DFT results

The band of the O-H stretch of OH bonded to Si (one mode per cell) at the reacting site after the step Mg-O-H* + HfCl4 → Mg-O-HfCl3* + HCl (earlier: MgCp2 binds at O-H and loses Cp as CpH, then H2O replaces the grafted group's Cp with OH, releasing CpH) on OH-terminated α-cristobalite SiO2(101) with 4.9 single Si-OH groups per nm² (1.6 nm² cell) was studied in PBEsol (remark: such values missed their lab check in r2SCAN+rVV10; the product may have lower forms), where its harmonic wavenumber equals 3737 cm-1.

Within HSE06 at r2SCAN's lattice, the P_N–F_i complex in wurtzite GaN (charge -1, Cs symmetry, local vibrational mode: the 3rd highest of 9, mostly of atoms other than the defect's F, in a phonon gap) (remark: its lab check passed, but had no case like this; the structure may be metastable in r2SCAN) is found to have a harmonic wavenumber of 513 cm-1.

Within PBEsol, the band of the Mo-O stretch of O bonded to Mo and Si (mixed with the Si-O stretch of O bonded to Mo and Si; bend of OH bonded to Si; one mode per cell) at the reacting site after the step O-H* + MoO2Cl2 → O-MoO2Cl* + HCl on Si(111) with each topmost Si atom capped by a single OH group (1.2 nm² cell) (remark: an idealized termination; the product may have lower forms) is found to have a harmonic wavenumber of 877 cm-1.

Within PBEsol, the band of the bend of OH bonded to two Hf (the highest in wavenumber of 4 such; one mode per cell) at the reacting site after the step O-H* + SiH3(NSi2H6) → O-SiH3* + disilazane on hydroxylated monoclinic HfO2(-111), with 2.3 terminal OH and 2.3 bridging OH per nm² (1.3 nm² cell) (remark: such values missed their lab check in r2SCAN+rVV10; the product may have lower forms) is found to have a harmonic wavenumber of 1106 cm-1.

The C_Si–C_Si complex in zinc blende SiC (3C polytype, charge +1, Cs symmetry, local vibrational mode: the highest of 5) was studied in HSE06 at r2SCAN's lattice (remark: may lie within the host's longitudinal optical band), where its harmonic wavenumber equals 1029 cm-1.

Within PBEsol, the band of the scissor of NH2 bonded to Si (2 modes per cell) at the reacting site after the step N-H* + Mo(NtBu)2(NMe2)2 → N-Mo(NtBu)2(NMe2)* + HNMe2 on β-Si3N4(0001) with 6.0 NH2/nm² and 6.0 NH/nm² (1.5 nm² cell) (remark: such values missed their lab check in r2SCAN+rVV10; the product may have lower forms) is found to have a harmonic wavenumber (intensity-weighted mean) of 1442 cm-1.

Within rev-vdW-DF2, the band of the bend of OH bonded to Ga (one mode per cell) at the reacting site before the step O-H* + Si2Cl6 → O-Si(SiCl3)Cl2* + HCl (SiCl3 = trichlorosilyl) on amorphous InGaZnO4 surface with 6.9 OH groups per nm² (1.2 nm² cell) (remark: such values missed their lab check in r2SCAN+rVV10; one small patch, and a learned potential made the glass) is found to have a harmonic wavenumber of 871 cm-1.

Within RPBE at r2SCAN's lattice, the N_O–H_i complex in theta-Al2O3 (charge 0, at a 3-fold site of O, Cs symmetry, local vibrational mode: the highest of 2, mainly a stretch of N-H) is found to have a harmonic wavenumber of 3488 cm-1.